Computed values

[r2SCAN on HSE06 geometries] wurtzite aluminum nitride (P6₃mc, no. 186), Ni(Al) defect, charge -1, spin 1, about Cs symmetry, nucleus: Al with 4 N at 1.84 to 1.91 Å, 3.09 Å from the atom with the most spin, mean of 2 alike (remark: the isotropic part lacks core polarization): isotropic ²⁷Al hyperfine coupling a = 6.28 MHz, axial ²⁷Al hyperfine coupling b (A∥ = a + 2b) = 0.72 MHz
[DD-PBE0 on HSE06 geometries] theta-alumina, Si(Al)-Si(Al), charge +1, spin 1/2, on the Al site with 4 O at a mean 1.77 Å and the Al site with 4 O at a mean 1.77 Å, about Cs symmetry, nucleus: Al with 6 O at 1.86 to 2.00 Å, 3.31 Å from the atom with the most spin (remark: this charge is never the stable one; the isotropic part lacks core polarization): isotropic ²⁷Al hyperfine coupling a = 68.4 MHz, axial ²⁷Al hyperfine coupling b (A∥ = a + 2b) = 4.07 MHz